Simulation summary

SnZrHf (100) surface (P4/nmm, No. 129), t_film = 6.1 Å
functional: r²SCAN
surface energy: 1.88 J/m2